First-principles data

crystal  symmetry  functional  result
Ba3MgNb2O9  P-3m1, No. 164  DFT-r2SCAN  one-dimensional r.m.s. amplitude of vibration of barium atoms at 298 K 0.076 Å; one-dimensional r.m.s. amplitude of vibration of magnesium atoms at 298 K 0.071 Å; one-dimensional r.m.s. amplitude of vibration of niobium atoms at 298 K 0.056 Å; one-dimensional r.m.s. amplitude of vibration of oxygen atoms at 298 K 0.083 Å
AgScSe2  P-3m1, No. 164  DFT-r2SCAN  one-dimensional r.m.s. amplitude of vibration of silver atoms at 298 K 0.170 Å; one-dimensional r.m.s. amplitude of vibration of scandium atoms at 298 K 0.100 Å; one-dimensional r.m.s. amplitude of vibration of selenium atoms at 298 K 0.096 Å